Calculated properties

| crystal | case | theory | remark | mixing energy relative to isostructural RhAsI and IrAsI sheets [meV per atom] |
|---|---|---|---|---|
| Rh3IrAs4I4 | two-dimensional crystal | PBE | doubtful: the cell and its end members may not have kept one structure | -5.388 |